formula  space group  method  calculated band gap [eV]
triclinic RbHg2ZnF8  P-1, #2  DFT (r2SCAN)  0.00
orthorhombic Li5CrBr8  Cmmm, #65  hybrid DFT (HSE06)  3.19